Computed values

1. ZnTe, Mo-on-Zn substitution: r2SCAN+rVV10 (remark: this charge state isn't settled) minimum Mo–Zn interatomic distance in charge state -2 2.62 angstrom, off-center displacement of Mo (charge state -2) 2.66 angstrom